Formula & Symmetry & System & Method & Remark & Strain normal to the (001) plane [%] \\
\hline
Ni7AlGe2 & I4/mmm & -0.75% biaxial strain in the (001) plane & r2SCAN meta-GGA & - & 1.071 \\
TaRuCo$_{2}$ & I4/mmm & (001) plane strained biaxially by -1.6% & r2SCAN meta-GGA & - & 1.458 \\
Mg$_{3}$NbAu$_{4}$ & P4/mmm & (001) plane strained biaxially by -1% & r2SCAN meta-GGA & - & 1.377 \\
MgCd2Hg2Se5 & I-4m2 & +1.6% biaxial strain in the (001) plane & HSE06 hybrid DFT & - & -2.301 \\
chalcopyrite ZnSnAs$_{2}$ & - & (001) plane strained biaxially by -1.5% & HSE06 hybrid DFT & - & 1.449 \\
La$_{5}$Ag$_{4}$Cd & P4/mmm & (001) plane strained biaxially by +1% & r2SCAN meta-GGA & - & -1.219 \\
PtZn$_{8}$ & I4/mmm & (001) plane strained biaxially by +1% & r2SCAN meta-GGA & - & -1.365 \\
Sr$_{4}$Au$_{3}$Sb & I4/mmm & (001) plane strained biaxially by +2% & r2SCAN meta-GGA & - & -1.453 \\
MnNi2As & P4/mmm & -0.8% biaxial strain in the (001) plane & DFT (PBEsol) & - & 0.758 \\
VFeNi$_{2}$ & P4/mmm & (001) plane strained biaxially by -0.5% & DFT (PBEsol) & doubtful & 0.455 \\
Ti$_{3}$MnPd$_{4}$ & P4/mmm & (001) plane strained biaxially by -0.8% & r2SCAN meta-GGA & - & 1.153 \\
RuCo2CuAl4 & I4/mmm & -0.75% biaxial strain in the (001) plane & r2SCAN meta-GGA & - & 0.883 \\
Fe6GaTl & P4/mmm & +0.75% biaxial strain in the (001) plane & DFT (PBEsol) & - & -1.132 \\
GeSiO$_{4}$ & P$\bar{4}$2$_{1}$m & (001) plane strained biaxially by +0.8% & r2SCAN meta-GGA & - & -0.434 \\
CoGaGe & P4/nmm & (001) plane strained biaxially by -1.2% & DFT (PBEsol) & - & 0.671 \\
SnSi4 & I-4m2 & +1% biaxial strain in the (001) plane & r2SCAN meta-GGA & - & -0.778 \\
Ca$_{2}$AuCu$_{4}$As$_{3}$ & P$\bar{4}$m2 & (001) plane strained biaxially by +1.2% & r2SCAN meta-GGA & - & -1.298 \\
WCr$_{2}$PtC & P4/mmm & (001) plane strained biaxially by +0.5% & r2SCAN meta-GGA & - & -0.136 \\
trirutile-type MgTa$_{2}$O$_{6}$ & - & (001) plane strained biaxially by -1.5% & HSE06 hybrid DFT & - & 0.956 \\
ZnGaAlS$_{4}$ & I$\bar{4}$ & (001) plane strained biaxially by +1.2% & r2SCAN meta-GGA & - & -1.188 \\
K$_{6}$ZnCdH$_{10}$ & I$\bar{4}$2m & (001) plane strained biaxially by -1% & r2SCAN meta-GGA & - & 0.665 \\
LuVNO & P4/mmm & +4.5% biaxial strain in the (001) plane & HSE06 hybrid DFT & - & -1.302 \\
CaScSb$_{2}$ & I4/mmm & (001) plane strained biaxially by +2.4% & r2SCAN meta-GGA & - & -1.198 \\
Hf$_{2}$Ti$_{2}$MoIr$_{3}$ & I$\bar{4}$m2 & (001) plane strained biaxially by -0.5% & r2SCAN meta-GGA & - & 0.388 \\
Mn$_{3}$Fe$_{3}$Co$_{2}$Ni$_{2}$ & P4mm & (001) plane strained biaxially by -0.75% & DFT (PBEsol) & doubtful & 0.627 \\
stannite Cu$_{2}$HgSnS$_{4}$ & - & (001) plane strained biaxially by -3% & r2SCAN meta-GGA & - & 4.023 \\
Hf5Bi4 & I4/m & -1.6% biaxial strain in the (001) plane & r2SCAN meta-GGA & - & 3.164 \\
Sn2CrTe2F2 & P-4m2 & +3% biaxial strain in the (001) plane & r2SCAN meta-GGA & not the ground state & -3.440 \\
C$_{17}$H$_{15}$NO$_{4}$ & P1 & (001) plane strained biaxially by +2% & rVV10 & - & -2.743 \\
Hg$_{2}$Zn$_{5}$S$_{7}$ & I$\bar{4}$m2 & (001) plane strained biaxially by -3% & HSE06 hybrid DFT & - & 3.612 \\
MnCu$_{4}$Hg$_{5}$ & P4/mmm & (001) plane strained biaxially by +1.2% & r2SCAN meta-GGA & - & -2.054 \\
ZrTi7Au2Ag2 & I4mm & +2.25% biaxial strain in the (001) plane & r2SCAN meta-GGA & - & -3.116 \\